Relaxed structures from a DFT study of the reaction O-TiCl3* + H2O → O-TiCl2(OH)* + HCl (co-reactant's ligand exchange; following O-H* + TiCl4 → O-TiCl3* + HCl; the grafted Ti is bonded to one O and one OH of the surface) on amorphous HfO2 with 6.7 OH per nm²

They can include metastable forms, forms that only their symmetry keeps from distorting, and reference structures, such as a clean host or a free molecule. Many lattices were held, and may come from another functional. Learned potentials proposed many of the starting structures, and made any amorphous part.

A slab (2 Cl, 14 H, 28 Hf, 64 O and 1 Ti atoms), relaxed in r2SCAN+rVV10 with the first 49 atoms held:
109
Lattice="11.0452 0 0 -0.3012 10.8186 0 0 0 27.5" pbc="T T F"
H 3.936 6.808 6
O 4.146 7.474 6.655
H 0.503 1.544 7.021
H 2.618 3.776 7.006
O 1.034 0.885 7.479
O 1.971 3.436 7.627
H 6.892 8.544 7.691
O 1.544 9.102 7.87
O 9.528 8.735 8.066
Hf 3.057 7.979 8.209
H 4.377 10.627 8.22
O 2.018 6.307 8.3
O 4.565 9.685 8.312
O 6.901 8.256 8.61
Hf -0.088 9.996 8.558
O 10.165 4.413 8.75
Hf 2.333 1.742 8.914
O 4.261 1.958 8.916
Hf 1.026 4.792 8.981
H 6.879 6.044 8.958
O 9.872 0.572 9.287
O 6.962 5.309 9.578
O 7.57 2.533 9.751
Hf 8.725 8.243 9.782
O 1.72 0.124 9.932
Hf 5.617 9.168 10.042
O 1.548 3.061 10.13
Hf 8.717 4.309 10.109
O 3.958 7.954 10.117
Hf 5.618 2.347 10.356
O 9.403 6.454 10.39
O 10.53 9.066 10.431
O 5.564 0.263 10.567
Hf 8.797 1.012 10.78
O 7.66 9.826 10.836
O 0.983 5.385 10.872
O 5.046 4.194 10.951
O 6.887 7.56 10.973
O 9.74 2.813 11.216
Hf 6.206 5.764 11.69
O 1.466 8.172 11.661
Hf 0.732 10.249 11.7
Hf -0.152 6.857 11.828
Hf 0.517 3.438 11.92
O 7.726 4.499 11.956
O 4.279 2.08 12.061
O 6.846 1.814 12.203
Hf 3.387 7.977 12.179
O 5.192 9.052 12.168
O 9.965 0.166 12.258
O 0.985 1.477 12.336
O 4.173 6.115 12.326
Hf 5.165 0.304 12.633
O 10.289 5.035 12.579
O 2.799 10.169 12.554
Hf 4.017 4.004 12.753
O 9.406 8.105 12.791
Hf 7.378 8.675 12.76
O 2.081 3.872 13.158
O 6.764 6.86 13.477
O 6.686 10.443 13.507
Hf 7.48 3.134 13.607
O 5.771 4.248 13.579
O 0.453 9.914 13.727
O 0.404 6.867 13.892
Hf 10.79 1.064 13.982
O -0.077 3.156 14.216
O 8.857 1.728 14.256
O 3.048 8.119 14.26
O 4.415 0.215 14.516
Hf 10.222 5.155 14.562
Hf 10.159 8.608 14.739
O 8.27 4.72 14.798
H 5.761 4.902 14.843
Hf 2.256 10.103 14.752
O 7.938 8.748 14.881
O 3.186 5.205 14.988
O 1.575 1.232 15.063
O 6.559 1.88 15.079
Hf 7.908 0.146 15.151
Hf 1.849 3.33 15.157
O 3.894 2.893 15.301
Hf 7.438 6.679 15.439
Hf 1.913 6.809 15.36
O 9.622 10.526 15.381
O 9.494 6.844 15.567
O 0.74 5.055 15.81
O 5.833 5.329 15.775
O 0.992 8.622 15.842
Hf 4.93 1.355 16.101
H 5.104 7.991 16.314
Hf 4.168 4.678 16.746
O 5.992 7.832 16.665
O 3.175 10.647 16.676
O 6.252 10.804 16.747
O 2.966 6.469 17.146
H 6.064 9.925 17.119
O 2.347 3.611 17.232
H 2.774 10.442 17.527
O 5.048 2.862 17.586
H 1.673 4.17 17.637
O 7.704 6.449 17.566
H 3.13 7.029 17.922
H 8.52 6.277 18.042
H 5.571 2.976 18.385
O 5.101 5.535 18.41
Ti 6.041 6.963 18.512
Cl 4.451 8.565 19.09
Cl 7.185 6.993 20.446

A slab (2 Cl, 14 H, 28 Hf, 64 O and 1 Ti atoms), relaxed in r2SCAN+rVV10 with the first 49 atoms held:
109
Lattice="11.0452 0 0 -0.3012 10.8186 0 0 0 27.5" pbc="T T F"
H 3.936 6.808 6
O 4.146 7.474 6.655
H 0.503 1.544 7.021
H 2.618 3.776 7.006
O 1.034 0.885 7.479
O 1.971 3.436 7.627
H 6.892 8.544 7.691
O 1.544 9.102 7.87
O 9.528 8.735 8.066
Hf 3.057 7.979 8.209
H 4.377 10.627 8.22
O 2.018 6.307 8.3
O 4.565 9.685 8.312
O 6.901 8.256 8.61
Hf -0.088 9.996 8.558
O 10.165 4.413 8.75
Hf 2.333 1.742 8.914
O 4.261 1.958 8.916
Hf 1.026 4.792 8.981
H 6.879 6.044 8.958
O 9.872 0.572 9.287
O 6.962 5.309 9.578
O 7.57 2.533 9.751
Hf 8.725 8.243 9.782
O 1.72 0.124 9.932
Hf 5.617 9.168 10.042
O 1.548 3.061 10.13
Hf 8.717 4.309 10.109
O 3.958 7.954 10.117
Hf 5.618 2.347 10.356
O 9.403 6.454 10.39
O 10.53 9.066 10.431
O 5.564 0.263 10.567
Hf 8.797 1.012 10.78
O 7.66 9.826 10.836
O 0.983 5.385 10.872
O 5.046 4.194 10.951
O 6.887 7.56 10.973
O 9.74 2.813 11.216
Hf 6.206 5.764 11.69
O 1.466 8.172 11.661
Hf 0.732 10.249 11.7
Hf -0.152 6.857 11.828
Hf 0.517 3.438 11.92
O 7.726 4.499 11.956
O 4.279 2.08 12.061
O 6.846 1.814 12.203
Hf 3.387 7.977 12.179
O 5.192 9.052 12.168
O 9.964 0.166 12.258
O 0.986 1.477 12.335
O 4.173 6.115 12.326
Hf 5.165 0.304 12.633
O 10.289 5.035 12.579
O 2.799 10.17 12.555
Hf 4.017 4.004 12.753
O 9.405 8.104 12.792
Hf 7.378 8.675 12.76
O 2.081 3.872 13.157
O 6.764 6.86 13.477
O 6.687 10.443 13.506
Hf 7.48 3.134 13.607
O 5.771 4.248 13.579
O 0.453 9.913 13.727
O 0.403 6.867 13.892
Hf 10.79 1.064 13.982
O -0.077 3.155 14.217
O 8.857 1.729 14.255
O 3.049 8.119 14.26
O 4.417 0.213 14.516
Hf 10.222 5.155 14.562
Hf 10.159 8.608 14.739
O 8.27 4.72 14.798
H 5.761 4.902 14.844
Hf 2.257 10.102 14.752
O 7.938 8.747 14.882
O 3.187 5.205 14.988
Hf 7.908 0.147 15.15
O 1.576 1.231 15.061
O 6.559 1.88 15.079
Hf 1.85 3.329 15.156
O 3.895 2.892 15.302
Hf 7.437 6.68 15.439
Hf 1.912 6.809 15.359
O 9.621 10.526 15.381
O 9.494 6.844 15.569
O 0.741 5.054 15.808
O 5.835 5.328 15.776
O 0.992 8.621 15.842
Hf 4.931 1.354 16.102
H 5.095 7.993 16.307
Hf 4.169 4.678 16.746
O 5.983 7.837 16.659
O 3.174 10.644 16.676
O 6.253 10.803 16.746
O 2.964 6.469 17.145
H 6.065 9.922 17.112
O 2.349 3.61 17.231
H 2.769 10.445 17.526
O 5.051 2.863 17.586
H 1.674 4.167 17.638
O 7.699 6.457 17.565
H 3.125 7.031 17.921
H 8.519 6.302 18.038
H 5.576 2.98 18.383
O 5.101 5.539 18.41
Ti 6.034 6.973 18.507
Cl 4.436 8.568 19.082
Cl 7.183 7.03 20.437
